DFT results

PBEsol predicts that anatase titanium dioxide has a static permittivity of 48.6. Experimentally, TiO2 (I41/amd) has a static permittivity of 31 (anatase, average over directions).

PBEsol gives cadmium selenate (Pmn2₁, orthorhombic) a static permittivity of 8.7.

r2SCAN+D4 gives C₆H₆N₂O₄Se (Cc, monoclinic) a static permittivity of 4.0.

r2SCAN gives lithium gallium nitride (Ia3̄, cubic) (-1% (110) biaxial strain) a static permittivity of 10.4.